Simulation summary

Ti5C2N3 [#12], +1% biaxial strain in the (001) plane; GFN1-xTB (tight binding); elastic strain energy: 2.748 meV per atom; ⟨σ∥⟩ (tension positive): 4.329 GPa
wurtzite GaN [P63mc], -1.5% biaxial strain in the (11-20) plane; GFN1-xTB (tight binding); elastic strain energy: 3.739 meV per atom; ⟨σ∥⟩ (tension positive): -3.121 GPa